DFT results

Task: estimate the PBEsol + Boltzmann transport with a constant mean free path result for Pt<sub>5</sub>TlP [P4/mmm] (r²SCAN geometry) (remark: the same calculation in r2SCAN missed its lab check).
Answer: single-band carrier concentration at 295 K from the absolute value of the mean R<sub>H</sub> 1.11 ×10²² cm⁻³ and Hall mobility at 295 K divided by the mean free path in nm 2.17 cm²/Vs